DFT results

formula & space group & system & method & remark & result \\
\hline
BN & F-43m & Sb on B's site, neutral, 1e20 defects/cm³ & HSE06 (partly with r2SCAN force constants) + T-matrix and Boltzmann transport & the same calculation in r2SCAN missed its lab check; from a small supercell, whose images affect the defect strongly & average phonon-defect scattering rate at 3 THz 3.8 ns⁻¹; average phonon-defect scattering rate at 4 THz 24 ns⁻¹; average phonon-defect scattering rate at 6 THz 830 ns⁻¹; average phonon-defect scattering rate at 8 THz 170 ns⁻¹; average phonon-defect scattering rate at 12 THz 240 ns⁻¹; average phonon-defect scattering rate at 16 THz 180 ns⁻¹ \\
zinc-blende GeSi & - & boron at an interstitial site, ordered model, charge +1, no free-carrier scattering, 1e20 defects/cm³ & PBEsol (partly with r2SCAN force constants) + T-matrix and Boltzmann transport & the same calculation in r2SCAN missed its lab check on dopants that give free carriers; from a small supercell, whose images affect the defect strongly; the real, disordered material conducts heat much less well & average phonon-defect scattering rate at 0.5 THz 0.0026 ns⁻¹; average phonon-defect scattering rate at 1 THz 0.062 ns⁻¹; average phonon-defect scattering rate at 1.5 THz 0.52 ns⁻¹; average phonon-defect scattering rate at 2 THz 5.1 ns⁻¹; average phonon-defect scattering rate at 3 THz 62 ns⁻¹; average phonon-defect scattering rate at 4 THz 86 ns⁻¹ \\
diamond (C) & - & oxygen on a lattice site, charge +2, no free-carrier scattering, 1e20 defects/cm³ & r2SCAN + T-matrix and Boltzmann transport & this method missed its lab check on dopants that give free carriers & average phonon-defect scattering rate at 4 THz 2.1 ns⁻¹; average phonon-defect scattering rate at 6 THz 26 ns⁻¹; average phonon-defect scattering rate at 8 THz 630 ns⁻¹; average phonon-defect scattering rate at 12 THz 51 ns⁻¹; average phonon-defect scattering rate at 16 THz 74 ns⁻¹; average phonon-defect scattering rate at 24 THz 77 ns⁻¹ \\
4H-SiC & - & germanium-for-carbon substitution, 4H polytype, hexagonal (h) C site, charge +1, 1 unpaired electron, no free-carrier scattering, 1e20 defects/cm³ & PBEsol (partly with r2SCAN force constants) + T-matrix and Boltzmann transport & the same calculation in r2SCAN missed its lab check on dopants that give free carriers; the defect's scattering is probably a little low; leaves out scattering by the defect's spin or reorientation; rough, as its electronic state depends on the k-points; sensitive to a small gap between the defect's levels & average phonon-defect scattering rate at 2 THz 1.4 ns⁻¹; average phonon-defect scattering rate at 3 THz 12 ns⁻¹; average phonon-defect scattering rate at 4 THz 160 ns⁻¹; average phonon-defect scattering rate at 6 THz 150 ns⁻¹; average phonon-defect scattering rate at 8 THz 160 ns⁻¹; average phonon-defect scattering rate at 12 THz 120 ns⁻¹ \\
α-Ge & - & tin on a lattice site, neutral, 1e20 defects/cm³ & PBEsol (partly with r2SCAN force constants) + T-matrix and Boltzmann transport & the same calculation in r2SCAN missed its lab check; the host's gap nearly or wholly closes in this functional & average phonon-defect scattering rate at 0.5 THz 0.0086 ns⁻¹; average phonon-defect scattering rate at 1 THz 0.22 ns⁻¹; average phonon-defect scattering rate at 1.5 THz 6.7 ns⁻¹; average phonon-defect scattering rate at 2 THz 41 ns⁻¹; average phonon-defect scattering rate at 3 THz 21 ns⁻¹; average phonon-defect scattering rate at 4 THz 2.3 ns⁻¹ \\
zinc-blende GaAs & F-43m & Bi on As's site, neutral, 1e20 defects/cm³ & r2SCAN + T-matrix and Boltzmann transport & this method missed its lab check & average phonon-defect scattering rate at 0.5 THz 0.050 ns⁻¹; average phonon-defect scattering rate at 1 THz 1.6 ns⁻¹; average phonon-defect scattering rate at 1.5 THz 80 ns⁻¹; average phonon-defect scattering rate at 2 THz 57 ns⁻¹; average phonon-defect scattering rate at 3 THz 38 ns⁻¹; average phonon-defect scattering rate at 4 THz 9.8 ns⁻¹ \\
β-Ga2O3 & C2/m & interstitial H, charge +1, no free-carrier scattering, 1e20 defects/cm³ & r2SCAN + T-matrix and Boltzmann transport & this method missed its lab check on dopants that give free carriers; the defect's scattering is probably a little low & average phonon-defect scattering rate at 1.5 THz 0.33 ns⁻¹; average phonon-defect scattering rate at 2 THz 1.3 ns⁻¹; average phonon-defect scattering rate at 3 THz 6.8 ns⁻¹; average phonon-defect scattering rate at 4 THz 41 ns⁻¹; average phonon-defect scattering rate at 6 THz 45 ns⁻¹ \\
wurtzite BeO & - & phosphorus-for-oxygen substitution, neutral, 1 unpaired electron, 1e20 defects/cm³ & r2SCAN + T-matrix and Boltzmann transport & this method missed its lab check; leaves out scattering by the defect's spin or reorientation; the change in the bonds probably reaches beyond the atoms calculated & average phonon-defect scattering rate at 3 THz 15 ns⁻¹; average phonon-defect scattering rate at 4 THz 90 ns⁻¹; average phonon-defect scattering rate at 6 THz 240 ns⁻¹; average phonon-defect scattering rate at 8 THz 270 ns⁻¹; average phonon-defect scattering rate at 12 THz 140 ns⁻¹; average phonon-defect scattering rate at 16 THz 150 ns⁻¹ \\
B3 AlP & - & tungsten-for-aluminum substitution, charge +1, 2 unpaired electrons, no free-carrier scattering, 1e20 defects/cm³ & HSE06 (partly with r2SCAN force constants) + T-matrix and Boltzmann transport & the same calculation in r2SCAN missed its lab check on dopants that give free carriers; the defect's scattering is probably a little low; leaves out scattering by the defect's spin or reorientation & average phonon-defect scattering rate at 1 THz 1.6 ns⁻¹; average phonon-defect scattering rate at 1.5 THz 16 ns⁻¹; average phonon-defect scattering rate at 2 THz 200 ns⁻¹; average phonon-defect scattering rate at 3 THz 130 ns⁻¹; average phonon-defect scattering rate at 4 THz 84 ns⁻¹; average phonon-defect scattering rate at 6 THz 79 ns⁻¹ \\
monoclinic HfO$_2$ & - & hydrogen-for-oxygen substitution, threefold O site, charge -1, H relaxed off the site, no free-carrier scattering, 1e20 defects/cm³ & PBEsol (partly with r2SCAN force constants) + T-matrix and Boltzmann transport & the same calculation in r2SCAN missed its lab check on dopants that give free carriers; the defect's scattering is probably a little low; the change in the bonds probably reaches beyond the atoms calculated; the host's anharmonic force constants fit less well than usual; rough, as an atom is too loosely held to be harmonic & average phonon-defect scattering rate at 1.5 THz 9.4 ns⁻¹; average phonon-defect scattering rate at 2 THz 54 ns⁻¹; average phonon-defect scattering rate at 3 THz 75 ns⁻¹; average phonon-defect scattering rate at 4 THz 70 ns⁻¹; average phonon-defect scattering rate at 6 THz 73 ns⁻¹; average phonon-defect scattering rate at 8 THz 84 ns⁻¹ \\
α-Al$_2$O$_3$ & - & vanadium-for-aluminum substitution, charge -1, 3 unpaired electrons, no free-carrier scattering, 1e20 defects/cm³ & PBEsol (partly with r2SCAN force constants) + T-matrix and Boltzmann transport & the same calculation in r2SCAN missed its lab check on dopants that give free carriers; the defect's scattering is probably a little low; leaves out scattering by the defect's spin or reorientation & average phonon-defect scattering rate at 2 THz 0.30 ns⁻¹; average phonon-defect scattering rate at 3 THz 1.7 ns⁻¹; average phonon-defect scattering rate at 4 THz 6.9 ns⁻¹; average phonon-defect scattering rate at 6 THz 69 ns⁻¹; average phonon-defect scattering rate at 8 THz 86 ns⁻¹; average phonon-defect scattering rate at 12 THz 100 ns⁻¹ \\
zinc-blende InP & F-43m & Mn on In's site, charge -1, 5 unpaired electrons, no free-carrier scattering, 1e20 defects/cm³ & PBEsol (partly with r2SCAN force constants) + T-matrix and Boltzmann transport & the same calculation in r2SCAN missed its lab check on dopants that give free carriers; the defect's scattering is probably a little low; leaves out scattering by the defect's spin or reorientation; the change in the bonds probably reaches beyond the atoms calculated & average phonon-defect scattering rate at 0.5 THz 0.039 ns⁻¹; average phonon-defect scattering rate at 1 THz 0.94 ns⁻¹; average phonon-defect scattering rate at 1.5 THz 9.1 ns⁻¹; average phonon-defect scattering rate at 2 THz 43 ns⁻¹; average phonon-defect scattering rate at 3 THz 28 ns⁻¹ \\
beta-Si$_3$N$_4$ & - & oxygen-for-nitrogen substitution, 2c (on the threefold axis) N site, charge -1, no free-carrier scattering, 1e20 defects/cm³ & PBEsol (partly with r2SCAN force constants) + T-matrix and Boltzmann transport & the same calculation in r2SCAN missed its lab check on dopants that give free carriers; the defect's scattering is probably a little low; this method makes the pure crystal's conductivity far too high & average phonon-defect scattering rate at 2 THz 0.63 ns⁻¹; average phonon-defect scattering rate at 3 THz 6.7 ns⁻¹; average phonon-defect scattering rate at 4 THz 9.0 ns⁻¹; average phonon-defect scattering rate at 6 THz 150 ns⁻¹; average phonon-defect scattering rate at 8 THz 140 ns⁻¹; average phonon-defect scattering rate at 12 THz 130 ns⁻¹ \\
zinc indium gallium oxide (ZnInGaO$_4$) & R3m & tungsten-for-indium substitution, ordered model, charge +3, no free-carrier scattering, 1e20 defects/cm³ & HSE06 (partly with r2SCAN force constants) + T-matrix and Boltzmann transport & the same calculation in r2SCAN missed its lab check on dopants that give free carriers; the defect's scattering is probably a little low; the change in the bonds probably reaches beyond the atoms calculated; the real, disordered material conducts heat much less well & average phonon-defect scattering rate at 0.5 THz 0.15 ns⁻¹; average phonon-defect scattering rate at 1 THz 2.5 ns⁻¹; average phonon-defect scattering rate at 1.5 THz 120 ns⁻¹; average phonon-defect scattering rate at 2 THz 180 ns⁻¹; average phonon-defect scattering rate at 3 THz 93 ns⁻¹; average phonon-defect scattering rate at 4 THz 140 ns⁻¹ \\
c-BP & - & nickel at an interstitial site, neutral, 1e20 defects/cm³ & PBEsol (partly with r2SCAN force constants) + T-matrix and Boltzmann transport & the same calculation in r2SCAN missed its lab check & average phonon-defect scattering rate at 1.5 THz 0.44 ns⁻¹; average phonon-defect scattering rate at 2 THz 2.8 ns⁻¹; average phonon-defect scattering rate at 3 THz 720 ns⁻¹; average phonon-defect scattering rate at 4 THz 41 ns⁻¹; average phonon-defect scattering rate at 6 THz 25 ns⁻¹; average phonon-defect scattering rate at 8 THz 38 ns⁻¹ \\
3C-GaP & - & magnesium-for-gallium substitution, charge -1, no free-carrier scattering, 1e20 defects/cm³ & r2SCAN + T-matrix and Boltzmann transport & this method missed its lab check on dopants that give free carriers; the defect's scattering is probably a little low & average phonon-defect scattering rate at 0.5 THz 0.011 ns⁻¹; average phonon-defect scattering rate at 1 THz 0.18 ns⁻¹; average phonon-defect scattering rate at 1.5 THz 1.0 ns⁻¹; average phonon-defect scattering rate at 2 THz 4.6 ns⁻¹; average phonon-defect scattering rate at 3 THz 27 ns⁻¹ \\
zinc-blende ZnSe & F$\bar{4}$3m & beryllium-for-zinc substitution, neutral, 1e20 defects/cm³ & HSE06 (partly with r2SCAN force constants) + T-matrix and Boltzmann transport & the same calculation in r2SCAN missed its lab check; a lower structure may have been missed; this charge state may not be the stable one & average phonon-defect scattering rate at 0.5 THz 0.025 ns⁻¹; average phonon-defect scattering rate at 1 THz 0.56 ns⁻¹; average phonon-defect scattering rate at 1.5 THz 4.1 ns⁻¹; average phonon-defect scattering rate at 2 THz 18 ns⁻¹; average phonon-defect scattering rate at 3 THz 59 ns⁻¹ \\
wurtzite ZnO & P63mc & interstitial F, charge -1, no free-carrier scattering, 1e20 defects/cm³ & PBEsol (partly with r2SCAN force constants) + T-matrix and Boltzmann transport & the same calculation in r2SCAN missed its lab check on dopants that give free carriers; the defect's scattering is probably a little low & average phonon-defect scattering rate at 1.5 THz 2.3 ns⁻¹; average phonon-defect scattering rate at 2 THz 7.0 ns⁻¹; average phonon-defect scattering rate at 3 THz 42 ns⁻¹; average phonon-defect scattering rate at 4 THz 56 ns⁻¹ \\
wurtzite AlN & - & germanium-for-aluminum substitution, charge +1, no free-carrier scattering, 1e20 defects/cm³ & PBEsol (partly with r2SCAN force constants) + T-matrix and Boltzmann transport & the same calculation in r2SCAN missed its lab check on dopants that give free carriers; the defect's scattering is probably a little low & average phonon-defect scattering rate at 2 THz 0.48 ns⁻¹; average phonon-defect scattering rate at 3 THz 3.2 ns⁻¹; average phonon-defect scattering rate at 4 THz 15 ns⁻¹; average phonon-defect scattering rate at 6 THz 140 ns⁻¹; average phonon-defect scattering rate at 8 THz 62 ns⁻¹; average phonon-defect scattering rate at 12 THz 45 ns⁻¹ \\
wurtzite GaN & P63mc & vacancy on Ga's site, charge -3, no free-carrier scattering, 1e20 defects/cm³ & r2SCAN + T-matrix and Boltzmann transport & this method missed its lab check on dopants that give free carriers; the defect's scattering is probably a little low; a lower structure may have been missed; this charge state may not be the stable one & average phonon-defect scattering rate at 1 THz 0.29 ns⁻¹; average phonon-defect scattering rate at 1.5 THz 1.5 ns⁻¹; average phonon-defect scattering rate at 2 THz 4.9 ns⁻¹; average phonon-defect scattering rate at 3 THz 29 ns⁻¹; average phonon-defect scattering rate at 4 THz 130 ns⁻¹; average phonon-defect scattering rate at 6 THz 99 ns⁻¹ \\
cubic BAs & F-43m & interstitial F, charge -1, no free-carrier scattering, 1e20 defects/cm³ & PBEsol (partly with r2SCAN force constants) + T-matrix and Boltzmann transport & the same calculation in r2SCAN missed its lab check on dopants that give free carriers & average phonon-defect scattering rate at 1.5 THz 0.18 ns⁻¹; average phonon-defect scattering rate at 2 THz 0.62 ns⁻¹; average phonon-defect scattering rate at 3 THz 4.5 ns⁻¹; average phonon-defect scattering rate at 4 THz 25 ns⁻¹; average phonon-defect scattering rate at 6 THz 20 ns⁻¹; average phonon-defect scattering rate at 8 THz 21 ns⁻¹ \\
zinc-blende AlAs & - & sulfur-for-arsenic substitution, charge +1, no free-carrier scattering, 1e20 defects/cm³ & HSE06 (partly with r2SCAN force constants) + T-matrix and Boltzmann transport & the same calculation in r2SCAN missed its lab check on dopants that give free carriers; the defect's scattering is probably a little low & average phonon-defect scattering rate at 0.5 THz 0.0054 ns⁻¹; average phonon-defect scattering rate at 1 THz 0.091 ns⁻¹; average phonon-defect scattering rate at 1.5 THz 0.52 ns⁻¹; average phonon-defect scattering rate at 2 THz 2.2 ns⁻¹; average phonon-defect scattering rate at 3 THz 23 ns⁻¹; average phonon-defect scattering rate at 4 THz 50 ns⁻¹ \\
zinc-blende InAs & F-43m & interstitial Cu, charge +1, no free-carrier scattering, 1e20 defects/cm³ & r2SCAN + T-matrix and Boltzmann transport & this method missed its lab check on dopants that give free carriers; the defect's scattering is probably a little low; the host's gap nearly or wholly closes in this functional & average phonon-defect scattering rate at 0.5 THz 0.054 ns⁻¹; average phonon-defect scattering rate at 1 THz 3.3 ns⁻¹; average phonon-defect scattering rate at 1.5 THz 43 ns⁻¹; average phonon-defect scattering rate at 2 THz 45 ns⁻¹ \\
rutile SnO2 & P42/mnm & P on O's site, charge +5, P relaxed off the site, like an interstitial beside a vacancy, no free-carrier scattering, 1e20 defects/cm³ & r2SCAN + T-matrix and Boltzmann transport & this method missed its lab check on dopants that give free carriers; the defect's scattering is probably a little low; its structure depends on the supercell's size & average phonon-defect scattering rate at 1.5 THz 30 ns⁻¹; average phonon-defect scattering rate at 2 THz 210 ns⁻¹; average phonon-defect scattering rate at 3 THz 250 ns⁻¹; average phonon-defect scattering rate at 4 THz 220 ns⁻¹; average phonon-defect scattering rate at 6 THz 250 ns⁻¹; average phonon-defect scattering rate at 8 THz 230 ns⁻¹ \\
bixbyite In$_2$O$_3$ & Ia$\bar{3}$ & vacant In lattice site, S6-symmetric In site, charge -3, no free-carrier scattering, 1e20 defects/cm³ & PBEsol (partly with r2SCAN force constants) + T-matrix and Boltzmann transport & the same calculation in r2SCAN missed its lab check on dopants that give free carriers; the defect's scattering is probably a little low; a lower structure may have been missed; this charge state may not be the stable one & average phonon-defect scattering rate at 0.5 THz 0.29 ns⁻¹; average phonon-defect scattering rate at 1 THz 5.0 ns⁻¹; average phonon-defect scattering rate at 1.5 THz 28 ns⁻¹; average phonon-defect scattering rate at 2 THz 64 ns⁻¹; average phonon-defect scattering rate at 3 THz 100 ns⁻¹; average phonon-defect scattering rate at 4 THz 100 ns⁻¹ \\
diamond cubic Si & Fd-3m & Co on Si's site, neutral, 1 unpaired electron, 1e20 defects/cm³ & r2SCAN + T-matrix and Boltzmann transport & this method missed its lab check; leaves out scattering by the defect's spin or reorientation; rough, as its electronic state depends on the k-points & average phonon-defect scattering rate at 1 THz 9.5 ns⁻¹; average phonon-defect scattering rate at 1.5 THz 290 ns⁻¹; average phonon-defect scattering rate at 2 THz 430 ns⁻¹; average phonon-defect scattering rate at 3 THz 100 ns⁻¹; average phonon-defect scattering rate at 4 THz 140 ns⁻¹; average phonon-defect scattering rate at 6 THz 120 ns⁻¹ \\
tetragonal GeO$_2$ & - & aluminum-for-germanium substitution, charge -1, no free-carrier scattering, 1e20 defects/cm³ & PBEsol (partly with r2SCAN force constants) + T-matrix and Boltzmann transport & the same calculation in r2SCAN missed its lab check on dopants that give free carriers; the defect's scattering is probably a little low & average phonon-defect scattering rate at 1.5 THz 0.11 ns⁻¹; average phonon-defect scattering rate at 2 THz 0.30 ns⁻¹; average phonon-defect scattering rate at 3 THz 1.4 ns⁻¹; average phonon-defect scattering rate at 4 THz 5.7 ns⁻¹; average phonon-defect scattering rate at 6 THz 45 ns⁻¹; average phonon-defect scattering rate at 8 THz 46 ns⁻¹ \\